Simulation summary

Crystal; Symmetry; Theory; Result
Hf10VSnSb4; I422; DFT-r2SCAN; "nearest neighbours (Hf–Hf) 2.80 Å; nearest neighbours (V–Sn) 2.80 Å; nearest neighbours (Hf–V) 2.86 Å; nearest neighbours (Hf–Sb) 2.91 Å"
K2TiSnO4; Pmmn; r2SCAN shifted to the HSE06 gap; "refractive index at long wavelengths 1.93; electronic permittivity 3.73; refractive index at 589 nm 2.00; birefringence at long wavelengths 0.129; birefringence at 589 nm 0.148; Abbe number 19"
KPtH2Cl8; P-1; r2SCAN+rVV10; formation energy -0.86 eV/atom
Hf3N6NbSc2; #12; DFT-r2SCAN; "reflectance (450 nm) 58 %; reflectance (550 nm) 78 %; reflectance (633 nm) 82 %; reflectance (650 nm) 83 %"